Calculated properties

We ran ωB97X-D3(BJ) on the precursor complex in the gas-phase ligand metathesis of RhHCl2 with SiH4 giving RhH2Cl and SiH3Cl (triplet spin state) and found that its summed atomic spin populations Σρ_spin of the reactant 1 fragment is 1.87.